Task: estimate the r²SCAN shifted to the HSE06 gap result for K₄Pb₉ (P2₁/m, No. 11).
Answer: n(589 nm) nearly ⊥ ab 3.81, index of refraction along b at a wavelength of 589 nm 4.25 and refractive index at 589 nm in a direction 7° from the a axis 4.33

Task: estimate the r²SCAN+rVV10 shifted to the HSE06 gap result for LiBaTmTe₃ (Cmcm, No. 63).
Answer: refractive index for 589 nm light polarised parallel to the a-axis 3.11, index of refraction along b at a wavelength of 589 nm 2.87 and refractive index n in the crystallographic c direction at λ = 589 nm 2.91

Q: What does r²SCAN+rVV10 shifted to the HSE06 gap give for Cs₂NaLuAs₂ (Ibam, No. 72)?
A: The refractive index for 589 nm light polarised parallel to the a-axis is 2.64, the index of refraction along b at a wavelength of 589 nm is 2.72 and the refractive index n in the crystallographic c direction at λ = 589 nm is 2.94.

Task: estimate the r²SCAN+U shifted to the HSE06 gap result for SrV₃O₇ (Pmmn, No. 59).
Answer: refractive index for 589 nm light polarised parallel to the a-axis 1.87, index of refraction along b at a wavelength of 589 nm 1.92 and refractive index n in the crystallographic c direction at λ = 589 nm 2.11

Task: estimate the r²SCAN+rVV10 shifted to the HSE06 gap result for Sr₈AsP₃Cl₄ (R3̄m, No. 166).
Answer: ordinary-ray index of refraction at a wavelength of 589 nm 2.63 and refractive index n in the crystallographic c direction at λ = 589 nm 2.48

Task: estimate the r²SCAN+rVV10 shifted to the HSE06 gap result for S₄N₂ (P4₂nm, No. 102).
Answer: ordinary-ray index of refraction at a wavelength of 589 nm 3.02 and refractive index n in the crystallographic c direction at λ = 589 nm 1.98

Q: What does r²SCAN shifted to the HSE06 gap give for NaCuCdS2 (P3m1)?
A: The ordinary-ray index of refraction at a wavelength of 589 nm is 2.41 and the refractive index n in the crystallographic c direction at λ = 589 nm is 2.37.

Task: estimate the r²SCAN+U shifted to the HSE06 gap result for YFeO₃ (C2/m, No. 12).
Answer: 589 nm refractive index for polarization 27° off the c-axis 2.10, refractive index at 589 nm in a direction 51° from the a axis 2.11 and real part of the refractive index at 589 nm with the electric field 8° off the b axis 2.15

Task: estimate the r²SCAN shifted to the HSE06 gap result for Pd₂As₂O₇ (C2/m, No. 12).
Answer: 589 nm refractive index for polarization 28° off the c-axis 1.87, refractive index at 589 nm in a direction 53° from the a axis 2.26 and index of refraction along b at a wavelength of 589 nm 2.27

Q: What does r²SCAN shifted to the HSE06 gap give for Sr₄Nb₂O₉ (P1, No. 1)?
A: The real part of the refractive index at 589 nm with the electric field 8° off the b axis is 1.92, the n(589 nm) nearly ⊥ ab is 1.92 and the refractive index at 589 nm nearly normal to the bc plane is 1.96.

Q: What does r²SCAN+rVV10 shifted to the HSE06 gap give for C₁₇H₁₂ClNO (P1̄, No. 2)?
A: The real part of the refractive index at 589 nm with the electric field 24° off the b axis is 1.59, the 589 nm refractive index for polarization 38° off the c-axis is 2.09 and the refractive index at 589 nm in a direction 49° from the a axis is 2.19.

Task: estimate the r²SCAN shifted to the HSE06 gap result for YAs₃O₉ (Cc, No. 9).
Answer: index of refraction along b at a wavelength of 589 nm 1.66, n(589 nm) nearly ⊥ ab 1.67 and refractive index at 589 nm in a direction 3° from the a axis 1.68

Q: What does r²SCAN+U shifted to the HSE06 gap give for Co₄B₂S₆O₂₅ (P1̄, No. 2)?
A: The real part of the refractive index at 589 nm with the electric field 20° off the b axis is 1.66, the 589 nm refractive index for polarization 50° off the c-axis is 1.67 and the refractive index for 589 nm light polarised parallel to the a-axis is 1.70.

Task: estimate the r²SCAN+rVV10 shifted to the HSE06 gap result for TlBaPb₂Cl₈ (Pmmm, No. 47).
Answer: refractive index for 589 nm light polarised parallel to the a-axis 1.88, index of refraction along b at a wavelength of 589 nm 1.89 and refractive index n in the crystallographic c direction at λ = 589 nm 2.32

Task: estimate the r²SCAN shifted to the HSE06 gap result for RbTiO(AsO4) (Pna21).
Answer: refractive index for 589 nm light polarised parallel to the a-axis 1.87, index of refraction along b at a wavelength of 589 nm 1.86 and refractive index n in the crystallographic c direction at λ = 589 nm 1.93
Experiment gives RbTiO(AsO4) (Pna21) a refractive index of 1.8294 (at 633 nm, least principal value) and a refractive index of 1.811 (orthorhombic, single crystal, at 1064 nm, middle principal value).

Task: estimate the r²SCAN shifted to the HSE06 gap result for Bi₂InRhO₆ (P2₁/c, No. 14).
Answer: 589 nm refractive index for polarization 22° off the c-axis 2.69, index of refraction along b at a wavelength of 589 nm 2.72 and refractive index at 589 nm in a direction 11° from the a axis 2.90